loss of Br⁻ from gaseous SeOBr⁻ to give SeO was studied in ωB97M-V//ωB97X-D3(BJ) (remark: not checked against measurements; a ground state's spin is unsure), where its energy change on dissociation at 0 K equals 0.74 eV.
loss of O⁻ from gaseous HfOBr⁻ to give HfBr was studied in ωB97M-V//ωB97X-D3(BJ) (remark: not checked against measurements), where its energy change on dissociation at 0 K equals 7.92 eV.
Within ωB97M-V//ωB97X-D3(BJ), the gas-phase dissociation GeOI⁺ (rearranged) → GeI + O⁺ (remark: not checked against measurements) is found to have an energy change on dissociation at 0 K of 9.83 eV.
Within ωB97M-V//ωB97X-D3(BJ), the gas-phase dissociation MoCp2(NH2)⁻ → MoCp2⁻ + NH2 (remark: not checked against measurements) is found to have an energy change on dissociation at 0 K of 2.42 eV.
Within ωB97M-V//ωB97X-D3(BJ), RuH2Cl⁻(g) → RuHCl⁻(g) + H(g) (remark: not checked against measurements) is found to have an energy change on dissociation at 0 K of 2.59 eV.
Within ωB97M-V//ωB97X-D3(BJ), the gas-phase dissociation SnH3(NHtBu)⁻ → SnH2(NHtBu) + H⁻ (remark: not checked against measurements; the ion is at best metastable) is found to have an energy change on dissociation at 0 K of 1.99 eV.
the gas-phase dissociation Al(NEtMe)3⁻ → Al(NEtMe)2 + NEtMe⁻ was studied in ωB97M-V//ωB97X-D3(BJ) (remark: not checked against measurements; the ion is at best metastable), where its energy change on dissociation at 0 K equals 3.15 eV.
Within ωB97M-V//ωB97X-D3(BJ), the gas-phase dissociation AcOMe⁺ → CH3C(O)OCH2⁺ + H (parent molecule: methyl acetate) (remark: not checked against measurements) is found to have an energy change on dissociation at 0 K of 1.26 eV.